DFT results

Q: What does DFT-r2SCAN give for SnGeSe4 [P1] (remark: doubtful: it includes the strain energy of another functional's geometry)?
A: The enthalpy of mixing ΔH_mix from the Fdd2 end members GeSe₂ and SnSe₂ is 7.511 meV per atom.